DFT results

With r2SCAN, we obtain for InAl4N5 (P21) a formation energy from the elements of -1.31 eV per atom.
With r2SCAN, we obtain for Li24Hf12AsN23 (P31m) a formation energy from the elements of -1.31 eV per atom.
With r2SCAN+U, we obtain for ZnMo2O4 (C2/c) a formation energy from the elements of -1.79 eV per atom.
Calculations on Mg3Se2S (Immm) with r2SCAN+rVV10 yield a formation energy from the elements of -1.54 eV per atom.
With r2SCAN, we obtain for Sr4Zn2O (P4/nmm) a formation energy from the elements of -0.89 eV per atom.
With r2SCAN, we obtain for BeGa2Si2O8 (I4_1/acd) a formation energy from the elements of -2.60 eV per atom.
With r2SCAN, we obtain for CuSbSe (Pmn21) a formation energy from the elements of -0.11 eV per atom.
With r2SCAN+rVV10, we obtain for Tl8TiO6 (R-3) a formation energy from the elements of -1.19 eV per atom.
Calculations on Al3BC3 (R3c) with r2SCAN yield a formation energy from the elements of -0.13 eV per atom.
Calculations on Bi2Ru2O7 (Fd-3m) with r2SCAN yield a formation energy from the elements of -1.23 eV per atom.
With r2SCAN, we obtain for BiAsO3 (P21212) a formation energy from the elements of -1.25 eV per atom.
Calculations on Sc2GaTe (P6_3/mmc) with r2SCAN yield a formation energy from the elements of -0.93 eV per atom.
With r2SCAN, we obtain for Mg2Pt13Ag5 (C2/m) a formation energy from the elements of -0.26 eV per atom.
With r2SCAN, we obtain for K2Nb3O6 (P6_3/mcm) a formation energy from the elements of -2.53 eV per atom.
Calculations on BaPt (P6_3/mmc) with r2SCAN yield a formation energy from the elements of -0.89 eV per atom.
With r2SCAN, we obtain for MgNb35N18 (Cm) a formation energy from the elements of -1.03 eV per atom.
With r2SCAN, we obtain for FeCo3Ge4 (R3) a formation energy from the elements of 0.01 eV per atom.
With r2SCAN, we obtain for Sc35GeN32 (P3m1) a formation energy from the elements of -2.08 eV per atom.
With r2SCAN, we obtain for Y6Ge4SiTe (Cmcm) a formation energy from the elements of -1.06 eV per atom.
With PBEsol, we obtain for CsNiV3O9 (P-6c2) a formation energy from the elements of -2.16 eV per atom.
Calculations on GeSi11C12 (P31m) with HSE06+D3 yield a formation energy from the elements of -0.29 eV per atom.
Calculations on BaMgSbF (P4/nmm) with r2SCAN yield a formation energy from the elements of -2.21 eV per atom.
Calculations on Zr2PTe2 (P-3m1) with r2SCAN+rVV10 yield a formation energy from the elements of -1.28 eV per atom.
With r2SCAN+rVV10, we obtain for TlGa(SO4)2F2 (P2_1/c) a formation energy from the elements of -1.67 eV per atom.
With LDA, we obtain for In2WO6 (P4_2/mnm) a formation energy from the elements of -2.11 eV per atom.
With r2SCAN, we obtain for Cu3VO4 (C2/c) a formation energy from the elements of -1.36 eV per atom.
Calculations on Hf2Zr2Hg2C3 (P-3m1) with r2SCAN yield a formation energy from the elements of -0.81 eV per atom.
Calculations on MnRuRh2GaSi (P3m1) with r2SCAN yield a formation energy from the elements of -0.67 eV per atom.
Calculations on Fe2AlB2 (P4/mbm) with r2SCAN yield a formation energy from the elements of -0.32 eV per atom.
Calculations on AgAlSn2S4 (P2_1/c) with r2SCAN+rVV10 yield a formation energy from the elements of -0.67 eV per atom.
Calculations on Pb12Ti11TcO35F (P1) with r2SCAN yield a formation energy from the elements of -2.46 eV per atom.
With r2SCAN, we obtain for Y3InSe6 (Pnnm) a formation energy from the elements of -1.79 eV per atom.